DFT results

Task: estimate the GGA-PBEsol result for ordered Rb1.5K0.5Se (space group #115) (remark: without LO-TO splitting).
Answer: highest-frequency Γ mode without LO–TO splitting 117 cm^-1

Task: estimate the r2SCAN+D3(BJ) result for NbTe2Cl2 (space group #12) (remark: without LO-TO splitting).
Answer: highest-frequency Γ mode without LO–TO splitting 283 cm^-1

Q: What does r²SCAN give for TaZnGaAl (space group I-4m2) (remark: without LO-TO splitting)?
A: The highest-frequency Γ mode without LO–TO splitting is 372 cm^-1.

Task: estimate the HSE06+D3(BJ) result for TiSnTe4 (space group #156) (remark: without LO-TO splitting).
Answer: highest-frequency Γ mode without LO–TO splitting 268 cm^-1

Q: What does r²SCAN give for Na2FeO2 (space group #164) (remark: not the ground state; without LO-TO splitting)?
A: The highest-frequency Γ mode without LO–TO splitting is 480 cm^-1.

Q: What does GGA-PBEsol give for Sn2Te2SeS (space group #6) (remark: without LO-TO splitting)?
A: The highest-frequency Γ mode without LO–TO splitting is 259 cm^-1.

Q: What does HSE06+D3(BJ) give for In3GaSe2S2 (space group #160) ([11-20] axis strained by +3%, remaining dimensions unchanged) (remark: without LO-TO splitting)?
A: The highest-frequency Γ mode without LO–TO splitting is 292 cm^-1.

Task: estimate the GGA-PBEsol result for Ti2In (space group #63) (ε_biax = -2.25% in the (001) plane) (remark: without LO-TO splitting).
Answer: highest-frequency Γ mode without LO–TO splitting 299 cm^-1

Task: estimate the r²SCAN result for CsAcTeSe (space group #160) (+1% uniaxial deformation along [11-20]) (remark: without LO-TO splitting).
Answer: highest-frequency Γ mode without LO–TO splitting 131 cm^-1

Q: What does PET-MAD-S 1.6 (machine-learned potential) give for Mo2O3 (molybdenum(III) oxide) (space group #167) (+1% uniaxial deformation along [11-20]) (remark: without LO-TO splitting)?
A: The highest-frequency Γ mode without LO–TO splitting is 658 cm^-1.

Task: estimate the PET-OMAD-S+D3(BJ) (machine-learned potential) result for InGa3Al2P6 (space group C222) (remark: without LO-TO splitting).
Answer: highest-frequency Γ mode without LO–TO splitting 436 cm^-1

Task: estimate the HSE result for WV3C4 (space group Amm2) (remark: without LO-TO splitting).
Answer: highest-frequency Γ mode without LO–TO splitting 729 cm^-1

Task: estimate the PET-OMAD-S (machine-learned potential) result for Sc4AlGa3 (space group Cm) (at 5 GPa) (remark: without LO-TO splitting).
Answer: highest-frequency Γ mode without LO–TO splitting 355 cm^-1

Q: What does EAM (force field) give for 4H-Au (space group P63/mmc) (remark: without LO-TO splitting)?
A: The highest-frequency Γ mode without LO–TO splitting is 114 cm^-1.

Q: What does MACE-MPA-0 (machine-learned potential) give for Co4HfNbSi4 (space group #65) (remark: without LO-TO splitting)?
A: The highest-frequency Γ mode without LO–TO splitting is 492 cm^-1.

Task: estimate the GGA-PBEsol result for ScPt2Ga (space group #123) (remark: without LO-TO splitting).
Answer: highest-frequency Γ mode without LO–TO splitting 302 cm^-1